Computed values

At the PBE level, BScN2 [P-4m2, #115] shows a volume per atom of 9.9 A^3/atom.
According to PBE, Bi4AsO4Br [C2/m, #12] (-3% biaxial strain in the (001) plane) has a maximum first-shell bond length around bismuth of 2.400 angstrom and a strain along the (001) plane normal of 2.180 %.